DFT results

crystal, symmetry, method, remark, result
HfFe4Al, F-43m, r2SCAN meta-GGA, -, elastic stiffness constant C11 215 GPa; elastic stiffness constant C12 95.9 GPa; elastic stiffness constant C44 97.3 GPa
Cs3GeSe3, C2/c, r2SCAN+rVV10, -, shear elastic modulus 10.5 GPa; E 25.6 GPa; Poisson's ratio (μ) 0.22; ρ 4.56 g/cm³; B 14.8 GPa; A^U 0.46
InHoSrBr6, #163, r2SCAN+rVV10 shifted to the HSE06 gap, 4f levels left out, optical absorption edge at 1 μm⁻¹ (direct transitions only) 4.10 eV; theoretical absorption onset energy minus bandgap 0.24 eV; optical absorption edge at 10 μm⁻¹ (direct transitions only) 4.31 eV; direct optical absorption coefficient α at λ = 589 nm 0.00 per μm; ideal PCE at 0.5 μm absorber thickness (direct transitions only) 0.0 %
NiCo2, #71, r2SCAN meta-GGA, -, average Bader volume of Co 10.6 Å^3; average Bader volume of Ni 10.8 Å^3
Ca6PN, C2/m, r2SCAN+rVV10, -, number of interstitial electrons per formula unit 0.79
AlZnEr, #194, r2SCAN meta-GGA, -, reflectance (λ = 450 nm) 36 %; reflectance (λ = 550 nm) 43 %; reflectance (λ = 633 nm) 54 %; reflectance (λ = 650 nm) 56 %
C12H12Cl2N2Pt, #15, r2SCAN+rVV10, -, E_f -0.14 eV/atom
La4RuPt, C2/c, r2SCAN meta-GGA, -, mean atoms-in-molecules (AIM) charge on La 0.98 e; mean atoms-in-molecules (AIM) charge on Ru -1.91 e; mean atoms-in-molecules (AIM) charge on Pt -2.00 e
Pd2Zr2Mg, #127, r2SCAN meta-GGA, -, imaginary part of the interband dielectric function at 3 eV 12; imaginary part of the interband dielectric function at 5 eV 8.9
Bi2Gd2O7, #227, r2SCAN meta-GGA, -, mean local plus induced spin moment per Gd atom 6.48 Bohr magnetons
GaP2O6F, C2/c, r2SCAN shifted to the HSE06 gap, -, optical absorption edge at 1 μm⁻¹ (direct transitions only) 7.66 eV; theoretical absorption onset energy minus bandgap 0.75 eV; optical absorption edge at 10 μm⁻¹ (direct transitions only) 8.25 eV; direct optical absorption coefficient α at λ = 589 nm 0.00 per μm; ideal PCE at 0.5 μm absorber thickness (direct transitions only) 0.0 %
PtTh3, #63, r2SCAN meta-GGA, -, E_f -0.66 eV/atom